Relaxed structures from a DFT study of a free-standing 0.84 nm thick (100) film of PdSi (Pnma); 12 atomic layers, both faces Si-terminated and cut 0.97 Å above the next Pd layer

They can include metastable forms, forms that only their symmetry keeps from distorting, and reference structures, such as a clean host or a free molecule. Many lattices were held, and may come from another functional.

A film (6 Pd and 6 Si atoms), relaxed in PBEsol:
12
Lattice="3.4497 0 0 0 6.1375 0 0 0 22.6" pbc="T T F"
Si 2.587 2.58 7.69
Pd 2.587 4.884 8.526
Pd 0.862 1.154 8.57
Si 0.862 3.557 9.454
Si 2.587 0.41 10.305
Pd 0.862 1.927 11.285
Pd 2.587 4.21 11.315
Si 0.862 5.727 12.295
Si 2.587 2.581 13.146
Pd 2.587 4.984 14.03
Pd 0.862 1.254 14.074
Si 0.862 3.558 14.91

A film (6 Pd and 6 Si atoms), relaxed in r2SCAN:
12
Lattice="3.4497 0 0 0 6.1375 0 0 0 22.6" pbc="T T F"
Si 2.587 2.584 7.629
Pd 0.862 1.163 8.528
Pd 2.587 4.871 8.512
Si 0.862 3.527 9.408
Si 2.587 0.399 10.308
Pd 0.862 1.922 11.273
Pd 2.587 4.215 11.327
Si 0.862 5.739 12.292
Si 2.587 2.61 13.192
Pd 0.862 1.266 14.088
Pd 2.587 4.975 14.072
Si 0.862 3.554 14.971
